crystal  space group  theory  result
Ni2V8O15  C2/c  r²SCAN+U  number of 3d electrons per nickel atom in filled states 8.2; mean energy of the filled nickel 3d states measured from the Fermi level -4.02 eV; number of 3d electrons per vanadium atom in filled states 3.1; mean energy of the filled vanadium 3d states measured from the Fermi level -3.11 eV; number of 2p electrons per oxygen atom in filled states 5.0; mean energy of the filled oxygen 2p states measured from the Fermi level -4.86 eV
V2CrCoIr2Al2  P-4m2, No. 115  r2SCAN  number of 5d electrons per iridium atom in filled states 8.0; mean energy of the filled iridium 5d states measured from the Fermi level -4.07 eV; number of 3p electrons per aluminum atom in filled states 2.5; mean energy of the filled aluminum 3p states measured from the Fermi level -4.14 eV
Y3Sc3NiTe2  P-62m, No. 189  r2SCAN  number of 5s electrons per tellurium atom in filled states 1.6; mean energy of the filled tellurium 5s states measured from the Fermi level -12.76 eV; number of 5p electrons per tellurium atom in filled states 4.5; mean energy of the filled tellurium 5p states measured from the Fermi level -4.58 eV
C10H10BrNS  P-1  r²SCAN+rVV10  number of 3p electrons per sulfur atom in filled states 3.6; band center ε_3p − E_VBM of occupied S states -4.24 eV; number of 4p electrons per bromine atom in filled states 5.7; band center ε_4p − E_VBM of occupied Br states -0.16 eV
SnIr2S5  P2/m, No. 10  r²SCAN+rVV10  number of 5s electrons per tin atom in filled states 1.3; band center ε_5s − E_VBM of occupied Sn states -7.53 eV; number of 5p electrons per tin atom in filled states 2.1; number of 5d electrons per iridium atom in filled states 7.6; band center ε_5d − E_VBM of occupied Ir states -3.23 eV; number of 3p electrons per sulfur atom in filled states 4.4
HfPtGa5  P4/mmm, No. 123  r2SCAN  number of 5d electrons per hafnium atom in filled states 3.3; mean energy of the filled hafnium 5d states measured from the Fermi level -3.32 eV; number of 5d electrons per platinum atom in filled states 8.9; mean energy of the filled platinum 5d states measured from the Fermi level -4.84 eV; number of 4s electrons per gallium atom in filled states 1.1; mean energy of the filled gallium 4s states measured from the Fermi level -7.18 eV
AgS2O6F2  P2_1/c, No. 14  r2SCAN  number of 2p electrons per fluorine atom in filled states 5.4; band center ε_2p − E_VBM of occupied F states -5.40 eV
CaLaNpO6  P-31c, No. 163  r2SCAN  number of 5f electrons per neptunium atom in filled states 3.5; band center ε_5f − E_VBM of occupied Np states -1.96 eV; number of 2p electrons per oxygen atom in filled states 4.6; band center ε_2p − E_VBM of occupied O states -1.89 eV
DyMn6Ge6  P6/mmm, No. 191  r2SCAN  number of 4p electrons per germanium atom in filled states 2.9; mean energy of the filled germanium 4p states measured from the Fermi level -3.52 eV
ZrNi2ZnAl4  I4/mmm, No. 139  r2SCAN  number of 3p electrons per aluminum atom in filled states 2.4; mean energy of the filled aluminum 3p states measured from the Fermi level -3.79 eV
Y3Ir2Si4  C2/m, No. 12  r2SCAN  number of 4d electrons per yttrium atom in filled states 2.0; mean energy of the filled yttrium 4d states measured from the Fermi level -2.67 eV; number of 5d electrons per iridium atom in filled states 8.2; mean energy of the filled iridium 5d states measured from the Fermi level -3.02 eV; number of 3p electrons per silicon atom in filled states 3.0; mean energy of the filled silicon 3p states measured from the Fermi level -3.46 eV
La2IrPd3As4  P-4m2  r2SCAN  number of 4d electrons per palladium atom in filled states 9.1; mean energy of the filled palladium 4d states measured from the Fermi level -3.85 eV; number of 4s electrons per arsenic atom in filled states 1.6; mean energy of the filled arsenic 4s states measured from the Fermi level -11.72 eV; number of 4p electrons per arsenic atom in filled states 3.5; mean energy of the filled arsenic 4p states measured from the Fermi level -4.17 eV
EuSi2O2N2  P1, No. 1  r2SCAN  number of 2p electrons per oxygen atom in filled states 5.0; band center ε_2p − E_VBM of occupied O states -6.32 eV; number of 2p electrons per nitrogen atom in filled states 4.5; band center ε_2p − E_VBM of occupied N states -7.19 eV
Pa2MoSi2  P4/mbm, No. 127  r2SCAN  number of 3p electrons per silicon atom in filled states 2.5; mean energy of the filled silicon 3p states measured from the Fermi level -3.01 eV
C16H11N4O3Re  P-1, No. 2  r²SCAN+rVV10  number of 2p electrons per nitrogen atom in filled states 3.5; band center ε_2p − E_VBM of occupied N states -4.57 eV; number of 1s electrons per hydrogen atom in filled states 0.7; band center ε_1s − E_VBM of occupied H states -6.42 eV
Ba3BiSn2O9  P-3m1  r2SCAN  number of 5p electrons per barium atom in filled states 5.9; mean energy of the filled barium 5p states measured from the Fermi level -12.20 eV; number of 6s electrons per bismuth atom in filled states 1.3; mean energy of the filled bismuth 6s states measured from the Fermi level -9.07 eV; number of 6p electrons per bismuth atom in filled states 1.2; mean energy of the filled bismuth 6p states measured from the Fermi level -5.46 eV
La2CoInBi  P4/mmm, No. 123  r²SCAN+rVV10  number of 5d electrons per lanthanum atom in filled states 2.2; mean energy of the filled lanthanum 5d states measured from the Fermi level -2.43 eV; number of 4f electrons per lanthanum atom in filled states 0.3; mean energy of the filled lanthanum 4f states measured from the Fermi level -1.63 eV; number of 3d electrons per cobalt atom in filled states 8.0; mean energy of the filled cobalt 3d states measured from the Fermi level -2.09 eV
C3H5F5N2Ti  P-1  r²SCAN+rVV10  number of 1s electrons per hydrogen atom in filled states 0.6; band center ε_1s − E_VBM of occupied H states -7.15 eV; number of 2p electrons per fluorine atom in filled states 5.5; band center ε_2p − E_VBM of occupied F states -3.92 eV
SrNiGe  P2_13, No. 198  r2SCAN  number of 3d electrons per nickel atom in filled states 9.0; mean energy of the filled nickel 3d states measured from the Fermi level -1.84 eV; number of 4s electrons per germanium atom in filled states 1.6; mean energy of the filled germanium 4s states measured from the Fermi level -8.69 eV; number of 4p electrons per germanium atom in filled states 3.6; mean energy of the filled germanium 4p states measured from the Fermi level -2.58 eV
Sc2Ti4In3C3  C2/c, No. 15  r2SCAN  number of 5p electrons per indium atom in filled states 2.4; mean energy of the filled indium 5p states measured from the Fermi level -2.67 eV; number of 2p electrons per carbon atom in filled states 3.4; mean energy of the filled carbon 2p states measured from the Fermi level -3.06 eV
Lu2HgO4  C2/m  r2SCAN  number of 2p electrons per oxygen atom in filled states 5.0; band center ε_2p − E_VBM of occupied O states -2.05 eV
V2MoO8  Cmm2  r²SCAN+rVV10  number of 3d electrons per vanadium atom in filled states 2.9; band center ε_3d − E_VBM of occupied V states -3.51 eV; number of 4d electrons per molybdenum atom in filled states 3.3; band center ε_4d − E_VBM of occupied Mo states -4.86 eV; number of 2p electrons per oxygen atom in filled states 4.7; band center ε_2p − E_VBM of occupied O states -2.72 eV
RbAgNpTe3  Cmcm  r²SCAN+rVV10  number of 4p electrons per rubidium atom in filled states 6.0; band center ε_4p − E_VBM of occupied Rb states -10.91 eV; number of 4d electrons per silver atom in filled states 9.8; band center ε_4d − E_VBM of occupied Ag states -3.93 eV; number of 6d electrons per neptunium atom in filled states 2.4; number of 5f electrons per neptunium atom in filled states 4.0
BaLa2Pt9  R-3m, No. 166  r2SCAN  number of 5p electrons per barium atom in filled states 5.9; mean energy of the filled barium 5p states measured from the Fermi level -13.03 eV; number of 5d electrons per lanthanum atom in filled states 2.1; mean energy of the filled lanthanum 5d states measured from the Fermi level -3.50 eV; number of 4f electrons per lanthanum atom in filled states 0.2; mean energy of the filled lanthanum 4f states measured from the Fermi level -2.57 eV
Mg2Au4Sn  C2/m, No. 12  r2SCAN  number of 5d electrons per gold atom in filled states 9.8; mean energy of the filled gold 5d states measured from the Fermi level -4.99 eV; number of 5s electrons per tin atom in filled states 1.7; mean energy of the filled tin 5s states measured from the Fermi level -7.63 eV; number of 5p electrons per tin atom in filled states 3.3; mean energy of the filled tin 5p states measured from the Fermi level -3.98 eV
Pb2MnAlO2(BO3)2  P21/c  r²SCAN+U  number of 3p electrons per aluminum atom in filled states 0.7; band center ε_3p − E_VBM of occupied Al states -5.63 eV; number of 2p electrons per boron atom in filled states 1.1; band center ε_2p − E_VBM of occupied B states -5.63 eV; number of 2p electrons per oxygen atom in filled states 5.0; band center ε_2p − E_VBM of occupied O states -4.01 eV
C14H18Cl2N2  C2, No. 5  r²SCAN+rVV10  number of 3p electrons per chlorine atom in filled states 5.7; band center ε_3p − E_VBM of occupied Cl states -0.89 eV
La2Pt4ZnSb3  P-4m2, No. 115  r2SCAN  number of 3d electrons per zinc atom in filled states 10; mean energy of the filled zinc 3d states measured from the Fermi level -7.38 eV; number of 5s electrons per antimony atom in filled states 1.5; mean energy of the filled antimony 5s states measured from the Fermi level -10.47 eV; number of 5p electrons per antimony atom in filled states 3.4; mean energy of the filled antimony 5p states measured from the Fermi level -4.17 eV
RbKHg2Br6  R3, No. 146  r²SCAN+rVV10  number of 4p electrons per rubidium atom in filled states 6.0; band center ε_4p − E_VBM of occupied Rb states -9.66 eV; number of 3p electrons per potassium atom in filled states 6.0; band center ε_3p − E_VBM of occupied K states -12.63 eV; number of 5d electrons per mercury atom in filled states 10; band center ε_5d − E_VBM of occupied Hg states -5.99 eV
K2Mg(SeO4)2·6H2O  P2_1/c, No. 14  r2SCAN  number of 3p electrons per potassium atom in filled states 6.0; band center ε_3p − E_VBM of occupied K states -10.64 eV; number of 1s electrons per hydrogen atom in filled states 0.4; band center ε_1s − E_VBM of occupied H states -6.26 eV; number of 4p electrons per selenium atom in filled states 1.4; band center ε_4p − E_VBM of occupied Se states -4.62 eV
MnAl2WO8  Cmmm  r²SCAN+U  number of 3d electrons per manganese atom in filled states 4.8; band center ε_3d − E_VBM of occupied Mn states -4.44 eV; number of 3p electrons per aluminum atom in filled states 0.6; band center ε_3p − E_VBM of occupied Al states -4.49 eV; number of 5d electrons per tungsten atom in filled states 2.9; band center ε_5d − E_VBM of occupied W states -5.36 eV
YPd2Zn2  P21/m  r2SCAN  number of 4d electrons per yttrium atom in filled states 2.2; mean energy of the filled yttrium 4d states measured from the Fermi level -2.69 eV; number of 4d electrons per palladium atom in filled states 9.5; mean energy of the filled palladium 4d states measured from the Fermi level -3.31 eV; number of 3d electrons per zinc atom in filled states 10; mean energy of the filled zinc 3d states measured from the Fermi level -7.38 eV